First-principles data

monoclinic Ag$_{2}$MgSiSe$_{4}$ (#7) | HSE06 | calculated least direct gap: 2.37 eV | density: 4.77 g/cm³ | energy above competing phases: -4 meV/atom